Computed values

ferroelectric orthorhombic hafnium dioxide, F atom occupying an O lattice site complexed with a Sc atom occupying a Hf lattice site, charge -1, spin 1/2, on the O site with 3 Hf at a mean 2.10 Å, about C1 symmetry, nucleus: Hf with 6 O at 2.06 to 2.34 Å and 1 F at 2.32 Å, with the most spin by PBEsol on HSE06 geometries (remark: hardly checked against measurements for such a metal; this charge is never the stable one; the electron may be partly the host's own; the orbital term is left out, and may be large; the isotropic part lacks core polarization) -> isotropic hyperfine coupling constant of ¹⁷⁷Hf 12.4 MHz, ¹⁷⁷Hf dipolar HFC A_dip (A∥ = A_iso + 2A_dip) 6.02 MHz